DFT results

Task: estimate the r²SCAN with half a core hole result for an O atom (neighbours In at 2.10 Å (which has 5 O), In at 2.16 Å (6 O), In at 2.23 Å (6 O), In at 2.38 Å (6 O)) in amorphous oxide of In and Zn in the atomic ratio 5:1 (no defects, quench no. 7, restructured to lower energy, spectral broadening 1 eV, energy calibration based on the experimental peak position of ZnO) (remark: not checked against measurements; a learned potential made the glass).
Answer: peak cross-section of the O K-edge absorption (1st of 3 peaks) 1.03 Mb, peak cross-section of the O K-edge absorption (2nd of 3 peaks) 1.09 Mb and peak cross-section of the O K-edge absorption (3rd of 3 peaks) 0.67 Mb

Q: What does LAK with a full core hole on r²SCAN geometries give for an O atom (neighbours In at 2.10 Å (which has 5 O), In at 2.15 Å (3 O), In at 2.20 Å (6 O); 3.15 Å from the defect) at an O vacancy (charge 0; the missing O was bonded to 3 In; nearest metals In at 1.6 Å, In at 2.0 Å, In at 2.4 Å, Zn at 3.1 Å and In at 3.5 Å) in amorphous oxide of In and Zn in the atomic ratio 2:1 (convolved with a 1 eV broadening function, energies calibrated on the observed peak of ZnO) (remark: not checked against measurements; a learned potential made the glass)?
A: The peak cross-section of the O K-edge absorption (1st of 4 peaks) is 1.01 Mb, the peak cross-section of the O K-edge absorption (2nd of 4 peaks) is 0.64 Mb, the peak cross-section of the O K-edge absorption (3rd of 4 peaks) is 0.62 Mb and the peak cross-section of the O K-edge absorption (4th of 4 peaks) is 0.38 Mb.

Task: estimate the r²SCAN with half a core hole result for an O atom (of a hydroxyl; neighbours Zn at 2.12 Å (which has 4 O), Zn at 2.13 Å (4 O), In at 2.21 Å (6 O); H at 0.996 Å; 1.0 Å from the defect) at interstitial H (charge +1; as a hydroxyl; nearest metals Zn at 2.5 Å, In at 2.6 Å, Zn at 2.6 Å, In at 2.8 Å and In at 3.0 Å) in amorphous InGaZnO4 of low density (4.75 g/cm³) (1 eV broadening, energy scale calibrated to ZnO's measured peak) (remark: not checked against measurements; a learned potential made the glass).
Answer: peak cross-section of the O K-edge absorption (1st of 3 peaks) 0.50 Mb, peak cross-section of the O K-edge absorption (2nd of 3 peaks) 1.28 Mb and peak cross-section of the O K-edge absorption (3rd of 3 peaks) 1.11 Mb

Task: estimate the r²SCAN with half a core hole result for an O atom (neighbours Ga at 1.80 Å (which has 5 O), Ga at 1.89 Å (6 O), In at 2.14 Å (6 O)) in amorphous In-Ga oxide (In:Ga = 1:2) (defect-free, quenched sample 2, 1 eV broadening, energy scale calibrated to ZnO's measured peak) (remark: not checked against measurements; a learned potential made the glass).
Answer: peak cross-section of the O K-edge absorption (1st of 2 peaks) 1.04 Mb and peak cross-section of the O K-edge absorption (2nd of 2 peaks) 0.90 Mb

Task: estimate the r²SCAN with a full core hole result for an O atom (neighbours Ga at 1.93 Å (which has 5 O), Zn at 2.00 Å (4 O), In at 2.10 Å (5 O)) in a-InGaZnO (In:Ga:Zn = 2:1:2) (no defects, quench #7, broadening = 1 eV, energy calibrated to expt. ZnO peak) (remark: not checked against measurements; a learned potential made the glass).
Answer: peak cross-section of the O K-edge absorption (1st of 3 peaks) 0.91 Mb, peak cross-section of the O K-edge absorption (2nd of 3 peaks) 0.78 Mb and peak cross-section of the O K-edge absorption (3rd of 3 peaks) 0.58 Mb

Q: What does LAK with a full core hole on r²SCAN geometries give for an O atom (neighbours Zn at 1.93 Å (which has 5 O), Zn at 1.97 Å (4 O), Zn at 1.98 Å (4 O), Zn at 1.98 Å (4 O)) in amorphous In-Zn oxide (In:Zn = 1:2) (defect-free, quenched sample 3, 1 eV broadening, energy scale calibrated to ZnO's measured peak) (remark: not checked against measurements; a learned potential made the glass)?
A: The peak cross-section of the O K-edge absorption (1st of 5 peaks) is 0.94 Mb, the peak cross-section of the O K-edge absorption (2nd of 5 peaks) is 0.92 Mb, the peak cross-section of the O K-edge absorption (3rd of 5 peaks) is 0.45 Mb, the peak cross-section of the O K-edge absorption (4th of 5 peaks) is 0.60 Mb and the peak cross-section of the O K-edge absorption (5th of 5 peaks) is 0.61 Mb.

Task: estimate the LAK with a full core hole on r²SCAN geometries result for an O atom (neighbours Ga at 1.85 Å (which has 4 O), Zn at 1.97 Å (4 O), Zn at 2.10 Å (4 O), In at 2.24 Å (6 O); 3.59 Å from the defect) at an O vacancy (charge 0; the missing O was bonded to 2 In and 2 Zn; nearest metals In at 1.8 Å, In at 1.9 Å, Zn at 2.0 Å, Zn at 2.6 Å and Ga at 3.7 Å) in a-InGaZnO (In:Ga:Zn = 5:1:6) (convolved with a 1 eV broadening function, energies calibrated on the observed peak of ZnO) (remark: not checked against measurements; a learned potential made the glass).
Answer: peak cross-section of the O K-edge absorption (1st of 2 peaks) 1.00 Mb and peak cross-section of the O K-edge absorption (2nd of 2 peaks) 0.98 Mb

Q: What does r²SCAN with a full core hole give for an O atom (neighbours Ga at 1.79 Å (which has 4 O), Zn at 1.94 Å (5 O), Zn at 1.95 Å (4 O)) in amorphous oxide of Ga and Zn in the atomic ratio 1:1 (no defects, quench #2, broadening = 1 eV, energy calibrated to expt. ZnO peak) (remark: not checked against measurements; a learned potential made the glass)?
A: The peak cross-section of the O K-edge absorption (1st of 2 peaks) is 1.13 Mb and the peak cross-section of the O K-edge absorption (2nd of 2 peaks) is 0.40 Mb.

Q: What does r²SCAN with half a core hole give for an O atom (neighbours Ga at 1.86 Å (which has 4 O), Zn at 1.99 Å (4 O), In at 2.04 Å (4 O)) in amorphous In-Ga-Zn oxide (In:Ga:Zn = 3:2:1) (defect-free, quenched sample 5, 1 eV broadening, energy scale calibrated to ZnO's measured peak) (remark: not checked against measurements; a learned potential made the glass)?
A: The peak cross-section of the O K-edge absorption (1st of 4 peaks) is 0.88 Mb, the peak cross-section of the O K-edge absorption (2nd of 4 peaks) is 1.08 Mb, the peak cross-section of the O K-edge absorption (3rd of 4 peaks) is 0.58 Mb and the peak cross-section of the O K-edge absorption (4th of 4 peaks) is 0.49 Mb.

Q: What does r²SCAN with half a core hole give for an O atom (neighbours Zn at 1.88 Å (which has 3 O), Ga at 1.94 Å (4 O), Zn at 2.04 Å (4 O), Zn at 2.22 Å (4 O); 2.75 Å from the defect) at an O vacancy (charge +2; the missing O was bonded to 4 Zn; nearest metals Zn at 2.1 Å, Zn at 2.6 Å, Zn at 2.8 Å, Zn at 2.9 Å and Ga at 3.5 Å) in a-InGaZnO (In:Ga:Zn = 1:3:6) (convolved with a 1 eV broadening function, energies calibrated on the observed peak of ZnO) (remark: not checked against measurements; a learned potential made the glass)?
A: The peak cross-section of the O K-edge absorption (1st of 3 peaks) is 1.18 Mb, the peak cross-section of the O K-edge absorption (2nd of 3 peaks) is 1.19 Mb and the peak cross-section of the O K-edge absorption (3rd of 3 peaks) is 0.61 Mb.

Q: What does LAK with a full core hole on r²SCAN geometries give for an O atom (of a hydroxyl; neighbours Zn at 2.01 Å (which has 4 O), Zn at 2.04 Å (4 O), Zn at 2.05 Å (4 O); H at 0.969 Å; 0.97 Å from the defect) at interstitial H (charge +1; as a hydroxyl; nearest metals Zn at 2.4 Å, Zn at 2.5 Å, Zn at 2.6 Å, Zn at 3.2 Å and Zn at 3.2 Å) in amorphous oxide of Ga and Zn in the atomic ratio 1:2 (convolved with a 1 eV broadening function, energies calibrated on the observed peak of ZnO) (remark: not checked against measurements; a learned potential made the glass)?
A: The peak cross-section of the O K-edge absorption (1st of 2 peaks) is 1.36 Mb and the peak cross-section of the O K-edge absorption (2nd of 2 peaks) is 0.54 Mb.

Task: estimate the LAK with a full core hole on r²SCAN geometries result for an O atom (neighbours Zn at 1.96 Å (which has 4 O), Zn at 1.98 Å (4 O), Zn at 2.06 Å (5 O), In at 2.23 Å (6 O)) in amorphous oxide of In and Zn in the atomic ratio 1:5 (no defects, quench #3, broadening = 1 eV, energy calibrated to expt. ZnO peak) (remark: not checked against measurements; a learned potential made the glass).
Answer: peak cross-section of the O K-edge absorption (1st of 2 peaks) 0.88 Mb and peak cross-section of the O K-edge absorption (2nd of 2 peaks) 1.04 Mb

Task: estimate the r²SCAN with a full core hole result for an O atom (neighbours Ga at 1.85 Å (which has 4 O), In at 2.10 Å (6 O), In at 2.11 Å (6 O)) in a-InGaZnO (In:Ga:Zn = 1:2:1) (no defects, quench #6, broadening = 1 eV, energy calibrated to expt. ZnO peak) (remark: not checked against measurements; a learned potential made the glass).
Answer: peak cross-section of the O K-edge absorption (1st of 2 peaks) 1.08 Mb and peak cross-section of the O K-edge absorption (2nd of 2 peaks) 0.72 Mb

Q: What does r²SCAN with a full core hole give for an O atom (neighbours Zn at 2.00 Å (which has 4 O), Zn at 2.01 Å (4 O), Zn at 2.05 Å (4 O), Zn at 2.06 Å (4 O); 2.86 Å from the defect) at an O vacancy (charge +2; the missing O was bonded to 1 Ga and 3 Zn; nearest metals Zn at 2.2 Å, Zn at 2.4 Å, Zn at 2.8 Å, Ga at 2.9 Å and Ga at 3.1 Å) in amorphous oxide of Ga and Zn in the atomic ratio 1:5 (convolved with a 1 eV broadening function, energies calibrated on the observed peak of ZnO) (remark: not checked against measurements; a learned potential made the glass; includes a lasting rearrangement of the glass)?
A: The peak cross-section of the O K-edge absorption (1st of 3 peaks) is 0.77 Mb, the peak cross-section of the O K-edge absorption (2nd of 3 peaks) is 1.13 Mb and the peak cross-section of the O K-edge absorption (3rd of 3 peaks) is 0.48 Mb.

Q: What does LAK with a full core hole on r²SCAN geometries give for an O atom (neighbours Ga at 1.88 Å (which has 4 O), Zn at 2.01 Å (4 O), Zn at 2.03 Å (4 O), Zn at 2.03 Å (4 O)) in amorphous oxide of Ga and Zn in the atomic ratio 2:1 (no defects, quench #4, broadening = 1 eV, energy calibrated to expt. ZnO peak) (remark: not checked against measurements; a learned potential made the glass)?
A: The peak cross-section of the O K-edge absorption (1st of 3 peaks) is 1.65 Mb, the peak cross-section of the O K-edge absorption (2nd of 3 peaks) is 0.71 Mb and the peak cross-section of the O K-edge absorption (3rd of 3 peaks) is 0.36 Mb.

Task: estimate the LAK with a full core hole on r²SCAN geometries result for an O atom (neighbours Ga at 1.84 Å (which has 5 O), Ga at 1.98 Å (5 O), In at 2.07 Å (6 O)) in amorphous oxide of In and Ga in the atomic ratio 1:5 (no defects, quench #1, broadening = 1 eV, energy calibrated to expt. ZnO peak) (remark: not checked against measurements; a learned potential made the glass).
Answer: peak cross-section of the O K-edge absorption (1st of 3 peaks) 0.95 Mb, peak cross-section of the O K-edge absorption (2nd of 3 peaks) 0.73 Mb and peak cross-section of the O K-edge absorption (3rd of 3 peaks) 0.76 Mb

Task: estimate the r²SCAN with a full core hole result for an O atom (neighbours Ga at 1.81 Å (which has 4 O), In at 2.08 Å (6 O)) in a-InGaZnO (In:Ga:Zn = 2:1:1) (no defects, quench #8, broadening = 1 eV, energy calibrated to expt. ZnO peak) (remark: not checked against measurements; a learned potential made the glass).
Answer: peak cross-section of the O K-edge absorption (1st of 3 peaks) 1.02 Mb, peak cross-section of the O K-edge absorption (2nd of 3 peaks) 0.86 Mb and peak cross-section of the O K-edge absorption (3rd of 3 peaks) 0.48 Mb

Task: estimate the r²SCAN with half a core hole result for an O atom (of a hydroxyl; neighbours Ga at 1.84 Å (which has 4 O), Ga at 1.95 Å (5 O); H at 0.977 Å; 0.98 Å from the defect) at interstitial H (charge +1; as a hydroxyl; nearest metals Ga at 2.4 Å, Ga at 2.4 Å, Ga at 2.8 Å, Zn at 2.9 Å and Ga at 3.0 Å) in amorphous oxide of Ga and Zn in the atomic ratio 5:1 (convolved with a 1 eV broadening function, energies calibrated on the observed peak of ZnO) (remark: not checked against measurements; a learned potential made the glass).
Answer: peak cross-section of the O K-edge absorption (1st of 3 peaks) 1.28 Mb, peak cross-section of the O K-edge absorption (2nd of 3 peaks) 1.05 Mb and peak cross-section of the O K-edge absorption (3rd of 3 peaks) 0.46 Mb

Task: estimate the r²SCAN with a full core hole result for an O atom (neighbours Ga at 1.80 Å (which has 4 O), In at 2.08 Å (5 O), In at 2.11 Å (6 O)) in a-InGaZnO (In:Ga:Zn = 4:1:1) (no defects, quench #5, broadening = 1 eV, energy calibrated to expt. ZnO peak) (remark: not checked against measurements; a learned potential made the glass).
Answer: peak cross-section of the O K-edge absorption (1st of 2 peaks) 1.15 Mb and peak cross-section of the O K-edge absorption (2nd of 2 peaks) 0.82 Mb

Q: What does LAK with a full core hole on r²SCAN geometries give for an O atom (of a hydroxyl; neighbours In at 2.16 Å (which has 5 O), In at 2.24 Å (6 O), In at 2.30 Å (6 O); H at 1.020 Å; 1.02 Å from the defect) at interstitial H (charge +1; as a hydroxyl; nearest metals In at 2.3 Å, In at 2.6 Å, In at 2.7 Å, In at 2.7 Å and Ga at 3.0 Å) in a-InGaZnO (In:Ga:Zn = 2:2:1) (convolved with a 1 eV broadening function, energies calibrated on the observed peak of ZnO) (remark: not checked against measurements; a learned potential made the glass; includes a lasting rearrangement of the glass)?
A: The peak cross-section of the O K-edge absorption (1st of 3 peaks) is 1.04 Mb, the peak cross-section of the O K-edge absorption (2nd of 3 peaks) is 1.21 Mb and the peak cross-section of the O K-edge absorption (3rd of 3 peaks) is 0.40 Mb.

Task: estimate the r²SCAN with half a core hole result for an O atom (neighbours Zn at 1.95 Å (which has 4 O), Zn at 1.99 Å (4 O), Zn at 2.08 Å (4 O), In at 2.27 Å (6 O)) in a-InGaZnO (In:Ga:Zn = 2:1:3) (no defects, quench #1, broadening = 1 eV, energy calibrated to expt. ZnO peak) (remark: not checked against measurements; a learned potential made the glass).
Answer: peak cross-section of the O K-edge absorption (1st of 3 peaks) 1.13 Mb, peak cross-section of the O K-edge absorption (2nd of 3 peaks) 0.96 Mb and peak cross-section of the O K-edge absorption (3rd of 3 peaks) 0.58 Mb

Q: What does LAK with a full core hole on r²SCAN geometries give for the mean spectrum of 8 random O atoms in a-InGaZnO (In:Ga:Zn = 1:1:2) (no defects, quench #6, broadening = 1 eV, energy calibrated to expt. ZnO peak) (remark: not checked against measurements; a learned potential made the glass)?
A: The peak cross-section of the O K-edge absorption (the only peak) is 0.94 Mb.

Q: What does r²SCAN with a full core hole give for an O atom (neighbours Zn at 2.07 Å (which has 4 O), In at 2.10 Å (5 O), In at 2.27 Å (4 O), In at 2.29 Å (6 O); 1.7 Å from the defect) at an O vacancy (charge +2; the missing O was bonded to 2 In and 2 Zn; nearest metals In at 2.0 Å, In at 2.2 Å, Zn at 2.6 Å, Zn at 2.9 Å and Zn at 3.1 Å) in a-InGaZnO (In:Ga:Zn = 3:1:1) (convolved with a 1 eV broadening function, energies calibrated on the observed peak of ZnO) (remark: not checked against measurements; a learned potential made the glass; includes a lasting rearrangement of the glass)?
A: The peak cross-section of the O K-edge absorption (1st of 4 peaks) is 1.00 Mb, the peak cross-section of the O K-edge absorption (2nd of 4 peaks) is 0.68 Mb, the peak cross-section of the O K-edge absorption (3rd of 4 peaks) is 0.57 Mb and the peak cross-section of the O K-edge absorption (4th of 4 peaks) is 0.46 Mb.

Task: estimate the r²SCAN with half a core hole result for an O atom (neighbours Ga at 1.87 Å (which has 4 O), Ga at 1.88 Å (4 O), In at 2.07 Å (4 O)) in a-InGaZnO (In:Ga:Zn = 10:1:1) (no defects, quench #6, broadening = 1 eV, energy calibrated to expt. ZnO peak) (remark: not checked against measurements; a learned potential made the glass).
Answer: peak cross-section of the O K-edge absorption (1st of 3 peaks) 1.12 Mb, peak cross-section of the O K-edge absorption (2nd of 3 peaks) 1.19 Mb and peak cross-section of the O K-edge absorption (3rd of 3 peaks) 0.43 Mb

Q: What does r²SCAN with a full core hole give for an O atom (neighbours Ga at 1.84 Å (which has 4 O), Zn at 1.92 Å (4 O), In at 2.26 Å (5 O)) in a-InGaZnO (In:Ga:Zn = 1:4:1) (no defects, quench #5, broadening = 1 eV, energy calibrated to expt. ZnO peak) (remark: not checked against measurements; a learned potential made the glass)?
A: The peak cross-section of the O K-edge absorption (1st of 4 peaks) is 1.02 Mb, the peak cross-section of the O K-edge absorption (2nd of 4 peaks) is 0.77 Mb, the peak cross-section of the O K-edge absorption (3rd of 4 peaks) is 0.44 Mb and the peak cross-section of the O K-edge absorption (4th of 4 peaks) is 0.47 Mb.

Task: estimate the r²SCAN with half a core hole result for an O atom (neighbours Ga at 1.88 Å (which has 5 O), Ga at 2.04 Å (5 O), In at 2.15 Å (6 O); 2.49 Å from the defect) at an O vacancy (charge 0; the missing O was bonded to 1 In and 2 Ga; nearest metals Ga at 2.0 Å, In at 2.1 Å, Ga at 2.3 Å, In at 2.4 Å and In at 3.2 Å) in amorphous In-Ga oxide (In:Ga = 2:1) (1 eV broadening, energy scale calibrated to ZnO's measured peak) (remark: not checked against measurements; a learned potential made the glass).
Answer: peak cross-section of the O K-edge absorption (1st of 2 peaks) 1.14 Mb and peak cross-section of the O K-edge absorption (2nd of 2 peaks) 1.05 Mb

Task: estimate the r²SCAN with a full core hole result for an O atom (neighbours Ga at 2.01 Å (which has 5 O), Ga at 2.03 Å (5 O), In at 2.10 Å (5 O), In at 2.39 Å (6 O)) in a-InGaZnO (In:Ga:Zn = 2:3:1) (no defects, quench #8, broadening = 1 eV, energy calibrated to expt. ZnO peak) (remark: not checked against measurements; a learned potential made the glass).
Answer: peak cross-section of the O K-edge absorption (1st of 4 peaks) 1.21 Mb, peak cross-section of the O K-edge absorption (2nd of 4 peaks) 0.74 Mb, peak cross-section of the O K-edge absorption (3rd of 4 peaks) 0.66 Mb and peak cross-section of the O K-edge absorption (4th of 4 peaks) 0.42 Mb

Q: What does LAK with a full core hole on r²SCAN geometries give for an O atom (neighbours Zn at 2.11 Å (which has 4 O), In at 2.14 Å (6 O), In at 2.23 Å (5 O), In at 2.26 Å (5 O)) in amorphous oxide of In and Zn in the atomic ratio 1:1 (no defects, quench #7, broadening = 1 eV, energy calibrated to expt. ZnO peak) (remark: not checked against measurements; a learned potential made the glass)?
A: The peak cross-section of the O K-edge absorption (1st of 3 peaks) is 1.05 Mb, the peak cross-section of the O K-edge absorption (2nd of 3 peaks) is 0.65 Mb and the peak cross-section of the O K-edge absorption (3rd of 3 peaks) is 0.45 Mb.